First-principles data

formula & space group & case & method & remark & result \\
\hline
PdTiGe & #189 & r2SCAN structure & DFT (PBEsol) & - & ballistic conductance per unit area across the (0001) plane 0.187 ×10¹⁵ S/m²; ballistic conductance per unit area across the (10$\bar{1}$0) plane 0.137 ×10¹⁵ S/m²; ballistic conductance per unit area across the (11$\bar{2}$0) plane 0.140 ×10¹⁵ S/m²; ballistic conductance per unit area across the (10$\bar{1}$1) plane 0.179 ×10¹⁵ S/m² \\
CH$_3$-terminated amorphous SiO$_2$ (4.1 Si-CH$_3$ nm⁻²) & - & surface C atom (bonded to 3 H, and to C of the adsorbate; 0.1 Å above the adsorbate-free surface's top heavy atom) beside reacted CO2 (turned into C2H3O2 (with CH3 from the slab, on Si)), coverage 0.69 per nm² & HSE06 ΔSCF on r²SCAN+rVV10 geometries & its lab check passed, but had no case like this; one small patch, and a learned potential made the glass; other products may be lower & C 1s BE (vs. E$_{vac}$ of the adsorbate-free surface, one-point calibration to experiment) 290.13 eV \\
clean Al(110) surface after uptake of 13.3 H atoms/nm² & - & 0.90 nm² cell & r²SCAN+rVV10 & a rebuilt layer, which a real surface needn't reach; this method missed its lab check on level shifts & Φ 4.53 eV; Φ(modified) − Φ(unmodified) 0.36 eV \\
association of [Cu(NH$_3$)(H$_2$O)$_4$]²⁺ and NH$_3$ yielding [Cu(NH$_3$)$_2$(H$_2$O)$_4$]²⁺ in aqueous medium & - & - & LC-ωPBE-D3(BJ)/SMD//B3LYP-D4 with no outer waters & the same calculation in ωB97M-V/SMD missed its lab check; the method's mean absolute error on like measurements is 8.8 log units & common logarithm of the equilibrium binding constant at 25 °C 8.0 \\